When the (001) surface of ScGaN2 (space group Fd-3m) (8.7 Å film) is calculated with DFT-PBEsol, the ionization energy is 4.28 eV.
When a 2D sheet of HfZrN₂Cl₂ is calculated with DFT-PBE (remark: doubtful), the ionization energy is 6.74 eV.
We ran DFT (LDA) on a sheet of InSe (space group R3m) (2 layers) and found that its ionization energy is 5.70 eV.
We ran RPBE+D3(BJ) on a 2D sheet of rhombohedral zinc chloride (ZnCl₂) (space group R-3m) (4 ML) and found that its ionization energy is 7.78 eV.
We ran DFT-PBE on a sheet of Sn2SSe (space group Pmc21) (1 layer) (remark: doubtful) and found that its ionization energy is 4.56 eV.
We ran DFT (LDA) on the (11-20) surface of ScAlN2 (space group P3m1) (10.0 Å film) and found that its ionization energy is 4.59 eV.
When a (11-20) slab of rhombohedral GaAl₄P₃As₂ (space group R3m) (d_slab = 3.9 Å) is calculated with WC, the ionization energy is 5.67 eV.
We ran DFT-HSE06 on a 2D sheet of hexagonal BN (space group P-6m2) (2 ML) (remark: doubtful) and found that its ionization energy is 6.68 eV.
When a 2D sheet of monoclinic Sn₂S₃Se (space group C2/m) (2 ML) is calculated with r2SCAN+D3(BJ), the ionization energy is 6.58 eV.
When a sheet of Mo3Se2STe3 is calculated with DFT-r2SCAN (remark: doubtful), the ionization energy is 4.84 eV.
When a sheet of B3PN2 is calculated with HSE06@PBE, the ionization energy is 5.06 eV.
When a (110) slab of cubic CaHF (space group F-43m) (d_slab = 11.6 Å) is calculated with DFT-PBE, the ionization energy is 4.89 eV.